formula, system, theory, remark, quadrupole coupling C_Q of ⁷¹Ga [MHz], field-gradient asymmetry η
amorphous indium gallium oxide with an atomic In:Ga ratio of 1:2, "Ga atom (bonded to 4 O at 1.84 to 1.93 Å), melt-quench model no. 6, without defects", r2SCAN, such values missed their lab check; a learned potential made the glass, 21.2, 0.44